Computed values

- near-interface C dangling bond with three Si neighbours at nitrided SiO2 on the (0001) and (000-1) faces of 4H-SiC, 1.0 Å into the 4H-SiC from interface 2, the C face, (000-1), of 4H-SiC against nitrided SiO2: HSE06 (remark: one site in one model; this method failed its lab check) thermodynamic charge-state transition energy (0/-1) measured from the valence band top of 4H-SiC 1.71 eV, thermodynamic charge-transition level ε(0/-1) below the conduction-band minimum of 4H-SiC 1.43 eV, defect level (0/-1) above EV of a-SiO2 3.99 eV, (0/-1) charge transition level below the CBM of amorphous SiO2 3.48 eV
- Y (P63/mmc), slip by 1/3[-1-123] on (11-22): r2SCAN modulus of the Burgers vector for this slip 6.796 Å
- gaseous RuCl2Br2⁻, anion of: dibromodichlororuthenium: ωB97M-V//ωB97X-D3(BJ) ground-state multiplicity 4
- gaseous TiCl4(PMe3), name: tetrachloro(trimethylphosphine)titanium: ωB97M-V//ωB97X-D3(BJ) ΔE for cation relaxation from the neutral equilibrium structure -0.92 eV, E(anion, optimized) − E(anion, neutral geometry) -0.50 eV
- MoHO2Br + H → MoO2Br + H2 reaction with all species adsorbed on Mo(110): optB88-vdW//rev-vdW-DF2 (remark: the same calculation in rev-vdW-DF2 missed its lab check) Ea relative to separately adsorbed reactants 1.17 eV
- one Cu atom on free-standing pristine monolayer 1H-WSe2, at 4% biaxial tension: HSE06+rVV10 on r²SCAN+rVV10 geometries (remark: the same calculation in r2SCAN+rVV10 missed its lab check) binding strength at the deepest site, measured from the isolated atom (positive if bound) 1.30 eV, saddle-point energy for permeation relative to the free atom -0.11 eV
- gaseous SiCl2(OiPr), name: dichloro(isopropoxo)silicon: ωB97M-V//ωB97X-D3(BJ) (remark: not checked against measurements) vertical ionization potential 8.30 eV, adiabatic ionization potential 6.94 eV, vertical first electron affinity 1.41 eV, adiabatic electron affinity (EA_a) 2.70 eV, vertical photodetachment energy of the anion 3.59 eV
- AlN(0001) with three NH2 and one NH3 per four surface Al atoms, reaction Ru(dmbd)(CO)3 → Ru(dmbd)(CO)2* + CO (Ru(dmbd)(CO)3 = tricarbonyl(2,3-dimethylbutadiene)ruthenium), surface cell area 1.00 nm², p = 10 Pa: transition-state theory on ωB97M-V//r²SCAN+rVV10 (remark: r2SCAN+rVV10 missed its lab check on sticking probabilities; a lower path may exist; the polar slab has an unscreened field; the saddle may be that of another motion) Arrhenius activation energy referenced to the adsorbed state at 250 °C 1.69 eV, log10 k_fwd (k_fwd in s⁻¹, adsorbed reactant) at 250 °C -2.1, log10 of the rate constant of the reverse reaction in s⁻¹ at 250 °C 6.0, base-10 logarithm of the reactive sticking coefficient, 250 °C -14.3
- reaction Ti(N(CH3)2)Cl* → TiCl* + N(CH3)2* on Al-terminated γ-TiAl(110): harmonic transition-state theory on RPBE//rev-vdW-DF2 (remark: may include the slab's own magnetism) log10 of the forward rate constant in s⁻¹ at 200 °C 0.0, log10 of the forward rate constant in s⁻¹ at 300 °C 2.1, log10 of the forward rate constant in s⁻¹ at 400 °C 3.6, lg(k_rev/s⁻¹) at 300 °C, site-normalised, unit coverages 7.8
- the gas-phase reaction HfMe(OMe)3 → HfMe(OMe)2 + OMe: ωB97M-V//PBE0-D3(BJ) (remark: not checked against measurements) bond dissociation energy at 298 K (as an enthalpy) 508.4 kJ mol⁻¹, Gibbs free energy of reaction at 298 K and 1 bar 454 kJ mol⁻¹, Gibbs free energy of reaction at 500 K and 1 bar 414 kJ mol⁻¹, Gibbs free energy of reaction at 700 K and 1 bar 374 kJ mol⁻¹
- interstitial H in loosely packed, low-density amorphous InGaZnO4 (5.24 g/cm³), charge state -1, H forms a hydroxyl on an O with one Zn (1.97 Å) and two In neighbours (2.22, 2.46 Å), nearest other O 1.9 Å from H: r2SCAN (remark: a learned potential made the glass; this method's wavenumbers just missed their lab check) harmonic ν(O-H) 3558 cm^-1, length of the O–H bond 0.975 Å, Bader atomic charge of H 0.59 e
- clean (111) facet of Cu, reaction HfCl4 → HfCl3* + Cl* at a full inhibitor layer of butylphosphonic acid (bound by BuPO3H2 → PC4H10O3* + ½ H2; 5.4 per nm²), surface cell area 1.48 nm², p = 10 Pa: transition-state theory on r²SCAN+rVV10 (remark: not checked against measurements; from a constrained structure, not a true saddle; the inhibitors move aside, over an unknown barrier; the top may be a constrained point on the way into the layer; with estimated vibrations) log10(ν / s⁻¹) of the reaction out of the adsorbed state at 250 °C 13.1, log10 k_fwd (k_fwd in s⁻¹, adsorbed reactant) at 250 °C -14.3
- gas-phase dissociative electron attachment e⁻ + PbMe → Pb⁻ + CH3: ωB97M-V//ωB97X-D3(BJ) (remark: not checked against measurements) thermochemical threshold at 0 K 1.21 eV
- Si3H8 adsorbed on the (010) surface of ScSi with mixed Sc/Si termination (lattice parameters c < a < b): optB88-vdW//rev-vdW-DF2 (remark: the same calculation in rev-vdW-DF2 missed its lab check on binding energies; some starts fell apart, so it may be short-lived) harmonic Gibbs free energy of adsorption at 10 Pa and 200 °C -0.77 eV, harmonic Gibbs free energy of adsorption at 10 Pa and 300 °C -0.45 eV, harmonic Gibbs free energy of adsorption at 10 Pa and 400 °C -0.13 eV
- SiO2 on strained Si0.75Ge0.25(001), lattice-matched in-plane to Si, Si dangling bond (backed by two Si and one Ge, a model of the Pb1 centre) near the interface, 1.0 Å into the Si0.75Ge0.25 from interface 1, total charge +1, reaction: Si-H + H on an anion → bare Si + H2: r²SCAN + harmonic transition-state theory (remark: one path at one site in one model; the H2 is bound to the site; the reactants have a lower arrangement; only H's modes are counted; no tunnelling; the same calculation in HSE06 missed its lab check) forward kinetic isotope effect, kH/kD, at 125 °C 2.7, forward kinetic isotope effect, kH/kD, at 400 °C 1.9
- clean TiSi2(001) with the C54 structure, HfCl4 adsorbed, 1.57 nm² surface unit cell: transition-state theory on rev-vdW-DF2//r²SCAN+rVV10 (remark: not checked against measurements; the slab has a lower form) Arrhenius activation energy Ea,des for desorption of the intact molecule, T = 250 °C 3.18 eV, lg(k_des/s⁻¹), molecular desorption, T = 150 °C -19.8, lg(k_des/s⁻¹), molecular desorption, T = 250 °C -12.6, lg(k_des/s⁻¹), molecular desorption, T = 350 °C -7.7, lg(k_des/s⁻¹), molecular desorption, T = 450 °C -4.2
- Nb-doped 2H-WSe2 (P63/mmc, 12.5% of W sites substituted, 2.0×10²¹ cm⁻³), bulk layered crystal, periodic array of neutral dopants, at the undoped r2SCAN+rVV10 lattice, site symmetry -6m2: r²SCAN+rVV10 (remark: not checked against measurements; the moment in the relaxation may come from a coarse k-mesh) total magnetization per dopant atom 0.30 Bohr magnetons
- zinc at the coincidence interface joining Ru(0001) to β-Si3N4(0001), 1 solute per 1.58 nm², 25:3 surface unit cell match, twist angle 30°, Si3N4 strain 2.6% and 2.6%: RPBE (remark: not checked against measurements; an idealized interface, with no sites tried inside the Si3N4) min E_seg vs. substitutional solute in bulk Ru (E_seg < 0: segregation favored) -1.12 eV
- MoO(HCl)NCl* dissociation to MoONCl* + HCl* on β-Mo2N(001) (Mo/N termination): rev-vdW-DF2 (remark: this method puts whole depositions too far uphill; a bond is so stretched that an adsorbate may be little more than its pieces) ΔE_rxn (species adsorbed separately) -0.05 eV
- the gas-phase dissociative electron attachment e⁻ + Mo(MeCp)(CO)2(NO) → Mo(CO)2(NO)⁻ + MeCp: ωB97M-V//ωB97X-D3(BJ) (remark: not checked against measurements) thermochemical threshold at 0 K 3.52 eV
- gaseous MoCp2H⁻, anion of: bis(cyclopentadienyl)hydridomolybdenum: ωB97M-V//ωB97X-D3(BJ) ground-state multiplicity 1
- amorphous Si2N2O with 1.7 NH2, 3.4 OH and 3.4 NH per nm², band of the antisymmetric N-H stretch of NH2 bonded to Si (2 modes per cell), 1.2 nm² cell: r²SCAN+rVV10 (remark: such values missed their lab check in r2SCAN+rVV10; one small patch, and a learned potential made the glass) min. harmonic freq. in the band 3597 cm^-1, upper end of the band's harmonic frequency range 3613 cm^-1
- the gas-phase dissociative ionization e⁻ + BH3(NHMe2) → BH2(NHMe2)⁺ + H + 2 e⁻: B2GP-PLYP-D3(BJ)//ωB97X-D3(BJ) (remark: not checked against measurements) thermochemical threshold at 0 K 9.42 eV
- reaction Al(acac)(CH3)* → Al(CH3)* + acac* on Co(0001), acac: acetylacetonate: r²SCAN+rVV10//rev-vdW-DF2 (remark: the same calculation in rev-vdW-DF2 missed its lab check) transition-state energy relative to the adsorbed reactant 0.89 eV
- gaseous Cu(nacnac)(NH3), nacnac: N,N'-dimethyl-2,4-pentanediiminato: PBE0-D3(BJ) shortest Cu-N distance, centre to ligand 1.923 Å, longest center-to-ligand Cu-N distance 2.006 Å, intrinsic atomic orbital charge on the central Cu 0.63 e, q(Cu) of the central atom from Bader analysis 0.57 e
- fluorinated rutile SnO2(110), with 9.3 F per nm², reaction Sn(HCOO)* + F* + HCOOH(g) → Sn(HCOO)2* + HF(g) at a top Sn atom (originally bonded to 5 O and 1 F), 1.29 nm² cell: rev-vdW-DF2//r²SCAN+rVV10 (remark: not checked against measurements; a state may be metastable; sensitive to the slab's thickness) ligand-uptake reaction energy 0.82 eV
- gas-phase dissociation RuCp(allyl)⁺ → RuCp⁺ + allyl: ωB97M-V//ωB97X-D3(BJ) (remark: not checked against measurements) dissociation energy (T = 0 K) 2.82 eV
- Al(CH3)2F/NiAl(110) with mixed Al/Ni termination: rev-vdW-DF2 (remark: this method missed its lab check on binding energies) harmonic Gibbs free energy of adsorption at 10 Pa and 200 °C 0.05 eV, harmonic Gibbs free energy of adsorption at 10 Pa and 300 °C 0.32 eV, harmonic Gibbs free energy of adsorption at 10 Pa and 400 °C 0.59 eV
- loss of one H atom from adsorbed CCHCCHO to the Ru(10-15) surface, leaving CCHCCO* and H*: harmonic transition-state theory on optB88-vdW//rev-vdW-DF2 (remark: the same calculation in rev-vdW-DF2 missed its lab check on barriers) log10 of the forward rate constant in s⁻¹ at 200 °C 2.6, log10 of the forward rate constant in s⁻¹ at 300 °C 4.4, log10 of the forward rate constant in s⁻¹ at 400 °C 5.7, lg(k_rev/s⁻¹) at 300 °C, site-normalised, unit coverages 4.4
- clean (110) surface of molybdenum in comparison with amorphous TiO2 bearing 4.1 OH per square nanometer, initial uptake of MoO2Cl2 after the inhibitor butylphosphonic acid (100 Pa; a layer with a one-molecule gap in each cell wherever it stays), partial pressure of the precursor: 10 Pa: transition-state theory on optB88-vdW//r²SCAN+rVV10 (no better than guessing on published processes) (remark: r2SCAN+rVV10 missed its lab check on sticking probabilities; first steps on ideal surfaces, not a film's selectivity; one patch of a glass that a learned potential made; this approach missed its lab check on selectivity) log10(R_Mo(110)/R_TiO2) for uptake at 250 °C -0.9
- amorphous In-Ga-O with In:Ga = 1:2, O atom (bonded to 2 In and 1 Ga; 3.61 Å from the defect) at an O vacancy holding one H (charge -1; as H on metal; the missing O was bonded to 4 In; nearest metals In at 2.0 Å, In at 2.1 Å, In at 2.2 Å, In at 2.8 Å and Ga at 3.3 Å): r2SCAN (remark: not checked against measurements; a learned potential made the glass; metals trap two of the electrons, and in HSE06 such forms are almost never as stable as charge +1; without the cell's charged background, about 0.2 eV higher per unit of positive charge; with the core hole its sign may differ) initial-state O 1s core-level binding energy shift relative to the O average in the defect-free film -0.56 eV, defect-induced initial-state shift in the O 1s binding energy of the same atom -0.30 eV
- free-standing (001) slab of tetragonal (P42/nmc) ZrO2 with 6 cation layers, Miller indices referred to a 3.6 × 3.6 × 5.2 Å cell, under -3% biaxial strain, clean surfaces: HSE06 on r²SCAN+rVV10 geometries (remark: not checked against measurements) E_surf (mean of both faces, relative to the equally strained crystal) 1.2 J/m², energy difference ΔE relative to the undeformed monoclinic (P21/c) bulk crystal 500.0 meV per cation, parent-crystal energy at the film's strain, referenced to the bulk monoclinic P21/c phase at zero strain 197.4 meV per cation, absolute difference in E_vac between the top and bottom surfaces 0.00 eV